Computed values

* the gas-phase reaction MoHF4 → MoF3 + HF: PBE0-D3(BJ) (remark: not checked against measurements) ΔrH(298 K) 50.2 kJ/mol, ΔS_rxn at 298 K and 1 bar 146 J/(mol K)
* gas-phase reaction W(C6H6)2 → W(C6H6) + C6H6: ωB97M(2)//PBE0-D3(BJ) (remark: not checked against measurements; far from the other functionals; a ground state's spin is unsure) heat of reaction, ΔH, at 298 K 427.0 kJ/mol
* bimolecular gas-phase exchange MoF6 + SiCl4 → MoClF5 + SiCl3F: PBE0-D3(BJ)//ωB97X-D3(BJ) (remark: not checked against measurements) reaction enthalpy ΔHr (298 K) -21.5 kJ/mol
* gas-phase reaction SnH3(NiPr2) → SnH3(NHiPr) + propene: ωB97M-V//PBE0-D3(BJ) (remark: not checked against measurements) ΔrH(298 K) 63.2 kJ/mol, ΔG_rxn at 298 K and 1 bar 6 kJ/mol, ΔG_rxn at 500 K and 1 bar -34 kJ/mol, ΔG_rxn at 700 K and 1 bar -73 kJ/mol
* gas-phase reaction Si2H6 + H2O → SiH3(OH) + SiH4: ωB97M-V//PBE0-D3(BJ) (remark: not checked against measurements) ΔrH(298 K) -86.4 kJ/mol, ΔG_rxn at 298 K and 1 bar -86 kJ/mol, ΔG_rxn at 500 K and 1 bar -86 kJ/mol, ΔG_rxn at 700 K and 1 bar -85 kJ/mol
* the gas-phase reaction Ga(NEtMe) → Ga(NHMe) + C2H4: ωB97M(2)//PBE0-D3(BJ) (remark: not checked against measurements) ΔrH(298 K) 84.3 kJ/mol
* gas-phase reaction Si(CH3)3(N(CH3)2) + Si(NH2)(OSiH3)3 → Si(CH3)3(NH2) + Si(OSiH3)3(N(CH3)2), second reactant: a molecular model of an amino group on oxide; surface modeled: silicon oxynitride: r²SCAN-D4//ωB97X-D3(BJ) (remark: not checked against measurements) reaction enthalpy ΔHr (298 K) -3.5 kJ/mol
* gas-phase reaction RuO4 + SiF(OH)(OSiH3)2 → RuO3(OSiF(OSiH3)2)(OH), second reactant: a molecular model of a silanol beside a fluoride; surface modeled: silica: r²SCAN-D4//ωB97X-D3(BJ) (remark: not checked against measurements; a species has a lower, rearranged form) reaction enthalpy ΔHr (298 K) 86.5 kJ/mol